Calculated properties

HSE06 ΔSCF on r²SCAN+rVV10 geometries gives an N atom (bonded to 3 H, and to Ge of the surface) of intact adsorbed NH3 on unpassivated germanium (100) in the p(2×2) tilted-dimer structure (surface concentration Γ = 0.78 nm⁻²) (remark: not checked against measurements) a ΔBE(N 1s) vs. gas-phase NH<sub>3</sub> (reference N bonded to 3 H) of 0.64 eV. r²SCAN+rVV10 predicts that clean TiC(100) with adsorbed HBr (molecular adsorption, coverage 0.82 nm⁻²) (remark: this method missed its lab check; at best metastable, as a reacted form is lower in r2SCAN+rVV10) has an E<sub>slab</sub>+ads − E<sub>slab</sub> − E<sub>ads</sub>,free of -0.33 eV.